Calculated properties

- first transition state in the aqueous cleavage of the Ge-Ge bond of GeH2(GeH3)-GeH3 (a cluster model of germanium) by water (helped by H3PO4), 3 further explicit waters, etchant at 1 mol/L, direct path with no adduct; at this point: Ge-O forms and Ge-Ge breaks: ωB97M-V/SMD//B3LYP-D4 WBI of the Ge–Ge bond to the leaving group 0.07, IAO-derived charge of the germanium center 0.62 e, IAO charge q(Ge) of the leaving atom -0.38 e, Wiberg index for the partially formed Ge-O bond 0.54
- Ti2N in P42/mnm, #136, substitutional Co impurity at the Ti site (Co_Ti): RPBE on r²SCAN geometries local magnetic moment on Co 0.7 μB
- hydroxyl-terminated α-Al2O3(0001) (15.3 μ-OH/nm²), band of the O-H stretch of OH bonded to two Al (the lower in wavenumber of 2 such; one mode per cell) at the reacting site before the step O-H* + SiH2Cl2 → O-SiH2Cl* + HCl, cell area 1.4 nm²: PBEsol (remark: not checked against measurements) absolute IR intensity A per cell (E-field perpendicular to the surface) 6.9 km/mol
- the reaction Mo((CH3)3CN)2(CH3NCH2)(N(CH3)2)* → Mo((CH3)3CN)2(N(CH3)2)* + CH3NCH2* on Mo(111): rev-vdW-DF2 (remark: this method missed its lab check; the barrier may be too low, as DFT didn't follow the whole path) ETS − EIS, with the adsorbed reactant as initial state 0.16 eV
- amorphous Si3N4 with 4.3 NH2 and 4.3 NH per nm², reaction N-H* + HfCl4 → N-HfCl3* + HCl at a full inhibitor layer of 1,2-ethanedithiol (bound by ethanedithiol + NH2* → C2H5S2* + NH3; 3.4 per nm²), 1.16 nm² cell, gas at 10 Pa: transition-state theory on HSE06-D3(BJ)//r²SCAN+rVV10 (remark: not checked against measurements; from a constrained structure, not a true saddle; its edge-sharing tetrahedra may be unusually reactive; one patch of a glass that a learned potential made; the reference layer relaxed to a lower form; the slab has a lower form; with estimated vibrations) log10 of the net turnover frequency in s⁻¹ at 150 °C, neglecting competing reactions -10.2, log10 of the net turnover frequency in s⁻¹ at 250 °C, neglecting competing reactions -7.4, log10 of the net turnover frequency in s⁻¹ at 350 °C, neglecting competing reactions -6.4
- substitutional Cl on the O site in amorphous In-Zn-O (In:Zn = 1:2), 4-fold O site, pre-defect distances 2.02/2.04 Å to Zn and 2.09/2.16 Å to In: r2SCAN (remark: a learned potential made the glass; not checked against measurements; one site in one model) reaction energy for filling the oxygen vacancy with ½Cl2 (charge state 0 → +1, Fermi level at the CBM, negative if favorable) -2.16 eV, reaction energy for filling the oxygen vacancy with ½Cl2 (charge state +2 → +1, Fermi level at the CBM, negative if favorable) -1.35 eV
- F–Co pair (neutral atoms, isolated), lowest-energy electronic solution found: scalar-relativistic r²SCAN E(next) − E(lowest) for the electron configurations found at R = 0.2 Å 0.43 eV, E(next) − E(lowest) for the electron configurations found at R = 0.25 Å 0.91 eV, E(next) − E(lowest) for the electron configurations found at R = 0.35 Å 0.65 eV, E(next) − E(lowest) for the electron configurations found at R = 0.5 Å 0.81 eV, E(next) − E(lowest) for the electron configurations found at R = 0.6 Å 0.26 eV, E(next) − E(lowest) for the electron configurations found at R = 0.7 Å 0.01 eV
- aq. reaction producing CH3COOH + Si(OH)(GeH3)3 from CH3C(O)OOH + SiH(GeH3)3, non-ionized species at 1 mol·L⁻¹ in pure water, solvent not modeled explicitly: DLPNO-CCSD(T)/CBS//B3LYP-D4 plus ωB97M-V/SMD solvation (remark: checked against only a few measurements) free energy of reaction ΔGr (T = 25 °C) -408.5 kJ/mol
- N on O's site in amorphous InGaZnO4, at an O site originally bonded to Ga at 1.84 Å, Zn at 1.96 Å, In at 2.19 Å: HSE06 (relaxed in HSE06) (remark: a learned potential made the glass; not checked against measurements, and a related check on crystals missed; one site in one model; includes a lasting rearrangement of the glass) (+/0) defect level below the bottom of the conduction band 1.25 eV, (0/−) defect level below the bottom of the conduction band 0.44 eV, (+/−) defect level above the top of the valence band 1.79 eV, (+/0) defect level above the top of the valence band 1.38 eV, (0/−) defect level above the top of the valence band 2.19 eV
- wz-AlN:Ca,V with 4.17% Ca and 2.08% V as percentages of all cation sites, zero external stress, random alloy modelled by one Al45Ca2VN48 SQS: HSE06 (remark: the same calculation in r2SCAN+rVV10 missed its lab check) ordinary component of the high-frequency dielectric tensor, E ⊥ c 4.31, ε∞,∥ 4.51
- amorphous HfO2 with 6.7 OH per nm², reaction [C6H6N]* + HfCp2Cl2 → Cl* + [C6H6N]Hf(C5H5)2Cl (HfCp2Cl2 = dichlorobis(cyclopentadienyl)hafnium) at a full inhibitor layer of aniline (bound by aniline + OH* → C6H6N* + H2O; 4.2 per nm²), 1.19 nm² cell: r²SCAN+rVV10 (remark: one patch of a glass that a learned potential made) Bader net atomic charge of the reacting N at the saddle point -1.26 e, Bader net atomic charge of the reacting Cl at the saddle point -0.68 e
- B at the W(001)/TiN(001) coincidence interface, area per solute 0.80 nm², supercell with 8:9 surface cells, rotation angle 45°, in-plane strains in TiN of -0.2% and -0.2%: r2SCAN (remark: not checked against measurements; an idealized interface, with no sites tried inside the TiN) free-surface segregation energy (interstitial, bulk W reference, solute on the W fracture face, negative = binding) -4.18 eV